ThNiSi (I41md) by DFT-r2SCAN => Th 6d partial density of states at the Fermi level per eV per Th atom 0.93, Th 5f partial density of states at the Fermi level per eV per Th atom 0.24, Ni 3d partial density of states at the Fermi level per eV per Ni atom 0.46, Si 3p partial density of states at the Fermi level per eV per Si atom 0.41
monoclinic VTcSe4 (#8) by r2SCAN+rVV10 => V 3d partial density of states at the Fermi level per eV per V atom 0.61, Tc 4d partial density of states at the Fermi level per eV per Tc atom 0.43, Se 4p partial density of states at the Fermi level per eV per Se atom 0.24
RhCu5Au6 (Immm) by DFT-r2SCAN => Rh 4d partial density of states at the Fermi level per eV per Rh atom 1.32, Cu 3d partial density of states at the Fermi level per eV per Cu atom 0.12, Au 5d partial density of states at the Fermi level per eV per Au atom 0.12
orthorhombic Y2Pt8P (#38) by DFT-r2SCAN => Y 4d partial density of states at the Fermi level per eV per Y atom 0.31, Pt 5d partial density of states at the Fermi level per eV per Pt atom 0.30, P 3p partial density of states at the Fermi level per eV per P atom 0.23
orthorhombic YScZn10 (#47) by DFT-r2SCAN => Y 4d partial density of states at the Fermi level per eV per Y atom 0.79, Sc 3d partial density of states at the Fermi level per eV per Sc atom 1.02, Zn 3d partial density of states at the Fermi level per eV per Zn atom 0.007
orthorhombic Sr3Pd2Ge3 (#63) by DFT-r2SCAN => Sr 4d partial density of states at the Fermi level per eV per Sr atom 0.53, Pd 4d partial density of states at the Fermi level per eV per Pd atom 0.40, Ge 4s partial density of states at the Fermi level per eV per Ge atom 0.040, Ge 4p partial density of states at the Fermi level per eV per Ge atom 0.90
Ba2RuNbO6 (Fm-3m) by DFT-r2SCAN => Ba 5d partial density of states at the Fermi level per eV per Ba atom 0.037, Ru 4d partial density of states at the Fermi level per eV per Ru atom 2.42, Nb 4d partial density of states at the Fermi level per eV per Nb atom 0.070, O 2p partial density of states at the Fermi level per eV per O atom 0.15
tetragonal Cu5Zn2Ge (#139) by DFT-r2SCAN => Cu 3d partial density of states at the Fermi level per eV per Cu atom 0.083, Zn 3d partial density of states at the Fermi level per eV per Zn atom 0.006, Ge 4s partial density of states at the Fermi level per eV per Ge atom 0.060, Ge 4p partial density of states at the Fermi level per eV per Ge atom 0.48
tetragonal Pt9In2Sn (#123) by DFT-r2SCAN => Pt 5d partial density of states at the Fermi level per eV per Pt atom 0.76, In 5s partial density of states at the Fermi level per eV per In atom 0.14, In 5p partial density of states at the Fermi level per eV per In atom 0.088, Sn 5s partial density of states at the Fermi level per eV per Sn atom 0.041, Sn 5p partial density of states at the Fermi level per eV per Sn atom 0.10
tetragonal BaAu2Si2 (#129) by DFT-r2SCAN => Ba 5d partial density of states at the Fermi level per eV per Ba atom 0.48, Au 5d partial density of states at the Fermi level per eV per Au atom 0.15, Si 3p partial density of states at the Fermi level per eV per Si atom 0.55
Sc4PN2 (Cmcm) by DFT-r2SCAN => Sc 3d partial density of states at the Fermi level per eV per Sc atom 0.62, P 3p partial density of states at the Fermi level per eV per P atom 0.036, N 2p partial density of states at the Fermi level per eV per N atom 0.049
VW (Imma) by DFT-r2SCAN => V 3d partial density of states at the Fermi level per eV per V atom 0.99, W 5d partial density of states at the Fermi level per eV per W atom 0.43
orthorhombic RhPd2 (#71) by DFT-r2SCAN => Rh 4d partial density of states at the Fermi level per eV per Rh atom 0.95, Pd 4d partial density of states at the Fermi level per eV per Pd atom 0.47
Sr2CuZn4Si3 (P-4m2) by DFT-r2SCAN => Sr 4d partial density of states at the Fermi level per eV per Sr atom 0.36, Cu 3d partial density of states at the Fermi level per eV per Cu atom 0.090, Zn 3d partial density of states at the Fermi level per eV per Zn atom 0.013, Si 3p partial density of states at the Fermi level per eV per Si atom 0.36
tetragonal Ag2ZrIn (#99) by DFT-r2SCAN => Ag 4d partial density of states at the Fermi level per eV per Ag atom 0.061, Zr 4d partial density of states at the Fermi level per eV per Zr atom 1.46, In 5s partial density of states at the Fermi level per eV per In atom 0.034, In 5p partial density of states at the Fermi level per eV per In atom 0.26
Ba2AgGa7 (P-4m2) by DFT-r2SCAN => Ba 5d partial density of states at the Fermi level per eV per Ba atom 0.36, Ag 4d partial density of states at the Fermi level per eV per Ag atom 0.074, Ga 4s partial density of states at the Fermi level per eV per Ga atom 0.041, Ga 4p partial density of states at the Fermi level per eV per Ga atom 0.30